Q: What does HSE06 give for Ra2AsCl (R-3m)?
A: The calculated minimum direct band gap is 1.79 eV, the calculated band gap including spin-orbit coupling is 1.70 eV and the calculated minimum direct band gap with spin-orbit coupling is 1.70 eV.

Task: estimate the r²SCAN result for As₂HfZr (No. 164).
Answer: calculated energy band gap 0.00 eV

Task: estimate the r²SCAN result for Al₂BRu₂Sr (No. 123).
Answer: mean ε2 over 800–2500 nm (interband only, no Drude term) 18

Task: estimate the r²SCAN result for Cu₃PdPt (No. 12).
Answer: mean ε2 over 800–2500 nm (interband only, no Drude term) 40

Q: What does r²SCAN give for YRh2Zn10 (Fmmm)?
A: The mean atomic volume is 15.4 Å3/atom.

Task: estimate the r2SCAN+rVV10 result for C13H8N2O5 (Fdd2).
Answer: calculated minimum direct band gap 2.40 eV

Task: estimate the r²SCAN result for Cu₆Ni₅ (No. 12).
Answer: average net Bader charge per Ni atom -0.03 e and average net Bader charge per Cu atom 0.03 e

Task: estimate the r2SCAN+U result for MnNiO₈Se₂ (No. 164).
Answer: ab-plane hole mass 1.8 m0 and effective hole mass along the crystallographic c axis 3.8 m0

Q: What does r2SCAN+U give for CrO₉Sb₂Sr₃ (No. 164)?
A: The net magnetic moment μ is 0.24 μ_B/atom.

Q: What does r²SCAN give for Ga₉Hf₂Mg (No. 123)?
A: The optical absorption per unit volume of a small spherical particle in water between 400 and 700 nm is 9.2 μm²/μm³ and the optical absorption per unit volume of a small spherical particle in water between 700 and 1350 nm is 2.9 μm²/μm³.

Task: estimate the r²SCAN result for RuIrGaSi (F-43m).
Answer: real part of the dielectric constant at a wavelength of 633 nm 3.9 and imaginary relative permittivity (2nk) at 633 nm 15

Q: What does r²SCAN give for NiSc₃Te₂Y₃ (No. 189)?
A: The yttrium 4d density of states at the Fermi energy per eV per yttrium atom is 1.01, the scandium 3d density of states at the Fermi energy per eV per scandium atom is 1.49, the nickel 3d density of states at the Fermi energy per eV per nickel atom is 0.65, the tellurium 5s density of states at the Fermi energy per eV per tellurium atom is 0.006 and the tellurium 5p density of states at the Fermi energy per eV per tellurium atom is 0.059.